Computed values

Within r²SCAN+D4, Bi3Sb3S2Te7 (#1) (remark: doubtful: it includes the strain energy of another functional's geometry) is found to have a formation energy per atom of -0.2 eV/atom.

AlInAs2 (#38) was studied in r²SCAN, where its DOS near E_F (about ±0.4 eV) equals 0.307 states/eV per atom.

Sn substituting for Zn (14-fold site) in NbCu2Zn3 (P4/mmm) (1 in 12) was studied in HSE06, where its energy of substitution equals 0.3 eV.

Within AM05, Sb_S (site 1 of 3) in Zn4Cd2S3Se3 (#156) (on 1 of 12 sublattice sites) (remark: doubtful: it includes the strain energy of another functional's geometry) is found to have an energy of substitution of 2.5 eV.

WCo6Mn6Ge5 (#189) (middle impurity pair) was studied in r²SCAN, where its DOS near E_F (about ±0.4 eV) equals 0.696 states/eV per atom, its spin polarisation in the vicinity of the Fermi level equals -16.73 % and its maximum local spin moment equals 3.273 Bohr magnetons.

Within HISS, Hf substituting for La (next to 2 As, 1 P and 3 Se) in La8As3PSe4 (R-3m) (1 in 16) is found to have a DOS near E_F (about ±0.4 eV) of 0.341 states/eV per atom.

Y2OsNiGe4 (Pm) was studied in HSEsol, where its DOS near E_F (about ±0.4 eV) equals 0.390 states/eV per atom.

A (110)-cut slab of ScY2Mg (thickness ≈ 7 Å, Ag substituted for the outermost Mg) was studied in mBEEF, where its work function φ equals 2.9 eV.

A neutral Ti-on-In antisite (site 1 of 2) in CaIn2TiO6 (R3) (40-atom cell, from the pure elements) was studied in PBEsol, where its energy of formation equals -3.5 eV.

The (100) surface of Sr2GaSbP (P21/m) (13.9 Å film) was studied in PBEsol, where its work function φ equals 3.0 eV.

SnGa6Ag (#123) was studied in r²SCAN+rVV10, where its DOS near E_F (about ±0.4 eV) equals 0.373 states/eV per atom.

Within PBEsol+DMFT, BiIn2Cu2Co2Sb (#6) is found to have a calculated energy gap of 0.0 eV.